| formula | space group | method | result |
|---|---|---|---|
| YRuRhGe₂ | I4̄m2, tetragonal | r²SCAN | interband imaginary permittivity ε″ at 3 eV 9.8; interband imaginary permittivity ε″ at 5 eV 8.2 |
| Mg6AuIn | P4/mmm | r²SCAN | E_form -0.22 eV atom⁻¹ |
| W2Mo | P-3m1 | r²SCAN | unscreened plasma energy of the conduction electrons 7.78 eV; lowest plasmon frequency 10.66 eV; percentage of solar radiation absorbed by an opaque slab 37 %; visible transmittance T_vis at a film thickness of 10 nm 16 %; hyperbolic window width 0.00 eV; mean imaginary dielectric constant ε₂ due to interband transitions at wavelengths of 800 to 2500 nm 20 |
| BaCuAgSn₂ | I4̄m2, tetragonal | r²SCAN | DOS(E_F) (with SOC) 0.36 per eV per atom |
| La₃Al₄Ge₆ | P3̄m1, trigonal | r²SCAN | mean atoms-in-molecules (AIM) basin volume for La 23.5 Å3; mean atoms-in-molecules (AIM) basin volume for Al 10.2 Å3; mean atoms-in-molecules (AIM) basin volume for Ge 31.0 Å3 |
| Sc₄Bi₂AsP | P2/m, monoclinic | r²SCAN | elastic modulus c11 130 GPa; elastic modulus c12 45.0 GPa; elastic modulus c13 58.3 GPa; elastic modulus c22 130 GPa; elastic modulus c23 59.1 GPa; elastic modulus c33 126 GPa |
| Ba₃CaLa₂Te₆ | C2/m, monoclinic | r²SCAN+rVV10 | 5d-projected local density of states at the Fermi level per eV per barium atom 0.54; 3d-projected local density of states at the Fermi level per eV per calcium atom 0.23; 5d-projected local density of states at the Fermi level per eV per lanthanum atom 1.02; 4f-projected local density of states at the Fermi level per eV per lanthanum atom 0.15; 5s-projected local density of states at the Fermi level per eV per tellurium atom 0.002; 5p-projected local density of states at the Fermi level per eV per tellurium atom 0.047 |
| MgMnF6 | P-31c | r²SCAN+U | energy separation to the next valence band of the same spin 0.00 eV |